| Formula | Case | Method | Result |
|---|---|---|---|
| gas-phase ligand-exchange reaction SnCl4 + Al(C2H5)3 → Sn(C2H5)Cl3 + Al(C2H5)2Cl | - | ωB97X-D3(BJ) | new Sn–C bond length in the first product 2.11 Å; Mayer bond order of the first product's new tin–carbon bond 1.02; Hirshfeld stockholder charge on the first product's tin atom 0.54 e; r(Al–Cl) for the bond formed in the second product 2.11 Å; Mayer's bond order for the new aluminum-chlorine bond in the second-listed product 1.14; partial atomic charge of aluminum in the second product (Hirshfeld method) 0.56 e |
| gaseous SnMe(OMe)2⁺ | singlet, cation of: dimethoxo(methyl)tin | ωB97X-D3(BJ) | centre-to-ligand Sn–C distance 2.086 Å; centre-to-ligand Sn–O distance 1.892 Å; angle between the Sn–C and Sn–O bonds 121 deg; bond angle ∠(O–Sn–O) 118 deg |
| gaseous Sn(CF3)4 | - | PBE0-D3(BJ) | Sn-C bond distance, center to ligand 2.208 Å; intrinsic atomic orbital (IAO) charge of the central Sn atom 0.91 e; Bader partial charge on the Sn centre 1.59 e |